Computed values

## fcc rhenium
GGA-PBEsol results
remark: doubtful
elastic stiffness c44: 237.7 GPa